r2SCAN+rVV10 gives AlN(0001), with three F for every four top Al atoms, after replacing 4.0 N per nm² by 3 F each (1.00 nm² cell) (remark: a rebuilt layer, which a real surface needn't reach; from a provisional projection; the polar slab has an unscreened field) a mean ICOHP of the intact back bonds to F before the modification (lifted surface Al bonded to 3 F of the added atoms) of -5.19 eV and a mean ICOHP of the intact back bonds to F after the modification (lifted surface Al bonded to 3 F of the added atoms) of -4.45 eV.